Compound  Space group  Method  Calculated band gap [eV]
Zr3Ru  Pm-3n  DFT (PBE)  0.00